{"compound": "palladium zinc antimonide (Pd5Zn2Sb)", "space_group": "Fmm2, No. 42", "method": "r2SCAN", "EFG Vzz (Zn) [×10²¹ V/m²]": -2.50, "EFG asymmetry parameter η at the Zn site": 0.39, "magnitude of e²qQ/h at the Zn site [MHz]": 7.37, "highest nuclear quadrupole resonance frequency of zinc [MHz]": 2.15, "EFG Vzz (Sb) [×10²¹ V/m²]": 1.02, "EFG asymmetry parameter η at the Sb site": 0.91}
{"compound": "Sr-Ir-Cu-Al compound Sr2IrCuAl4", "space_group": "Amm2, No. 38", "method": "r2SCAN", "reflectance at a wavelength of 450 nm [%]": 43, "reflectance at a wavelength of 550 nm [%]": 45, "reflectance at a wavelength of 633 nm [%]": 57, "reflectance at a wavelength of 650 nm [%]": 58}
{"compound": "Tl3CoCl6", "space_group": "Cmc21", "method": "r²SCAN+U+rVV10", "average Bader volume per Tl atom [Å^3]": 29.1, "average Bader volume per Co atom [Å^3]": 12.9, "average Bader volume per Cl atom [Å^3]": 31.3}
{"compound": "Y6Mg5Al", "space_group": "Cmmm", "method": "r2SCAN", "incompressibility [GPa]": 47}
{"compound": "silver hafnium fluoride (Ag3HfF7)", "space_group": "Cm, No. 8", "method": "r2SCAN", "effective mass of electrons [m_e]": 0.67}
{"compound": "lead mercury neptunium oxide (Pb2HgNpO6)", "space_group": "R3, No. 146", "method": "r2SCAN", "atomic volume [Å³/atom]": 15.8}
{"compound": "thallium manganese protactinium sulfide (Tl3Mn2PaS6)", "space_group": "C2/m, No. 12", "method": "r2SCAN", "critical temperature for antiferromagnetic order [K]": 20, "magnetic ordering temperature in the mean-field approximation [K]": 49, "Weiss constant θ [K]": -65, "spin-wave bandwidth [meV]": 5.2, "speed of the fastest magnons [km/s]": 3.4}
{"compound": "Ta2FePtSn2", "space_group": "I-42d", "method": "HSE06", "computed energy band gap [eV]": 1.41}
{"compound": "Hf-Zn-Ga compound HfZnGa", "space_group": "Imma, No. 74", "method": "r2SCAN", "shortest Zn–Zn distance [Å]": 2.55, "NN Zn–Ga separation [Å]": 2.58, "NN Hf–Ga separation [Å]": 3.01}
{"compound": "yttrium tantalum nitride (YTa2N4)", "space_group": "Cmcm, No. 63", "method": "r2SCAN", "elastic stiffness C11 [GPa]": 527, "elastic stiffness C12 [GPa]": 162, "elastic stiffness C13 [GPa]": 136, "elastic stiffness C22 [GPa]": 478, "elastic stiffness C23 [GPa]": 190, "elastic stiffness C33 [GPa]": 434}
{"compound": "Cs5RbZnFeO5", "space_group": "Cm, No. 8", "method": "r²SCAN+U", "computed lowest direct bandgap [eV]": 1.84}
{"compound": "sodium cerium vanadium selenide (Na3CeV2Se6)", "space_group": "C2/m, No. 12", "method": "r2SCAN", "Fermi-level density of states [per eV per atom]": 0.44}